compound & symmetry & system & theory & result \\
\hline
CuPtCaSr & F-43m & - & HISS+SOC & average volume per atom 24.1 Å3/atom \\
Cd2HgBe2Se5 & R3m & - & hybrid DFT (HSE06) & heat of formation -0.61 eV/atom \\
Al$_4$CuSi & R-3m & - & PET-OMAD-S (machine-learned potential) & lowest zone-center optical phonon frequency (negative if imaginary) 94.75 cm⁻¹ \\
SnPtBa & P-6m2 & - & DFT (LDA) & average volume per atom 27.8 Å3/atom \\
Pt$_5$ZrSb & P4/mmm & - & PET-MAD-S 1.6 (machine-learned potential) & average volume per atom 17.8 Å3/atom \\
Ta4Nb4MnFe & Cmmm & +2.4% uniaxial strain along [010], other dimensions held & r2SCAN+SOC & N(E) within ~0.2 eV of E$_F$ 0.704 states/eV per atom; σ$_{uniaxial}$ (tensile > 0) 6.736 GPa \\
Zr$_2$O & P4$_2$/mnm & - & hybrid DFT (HSE06) & N(E) within ~0.2 eV of E$_F$ 0.355 states/eV per atom \\
HfMg5 & P2/m & - & r2SCAN+rVV10 & calculated band gap E$_g$ 0.00 eV \\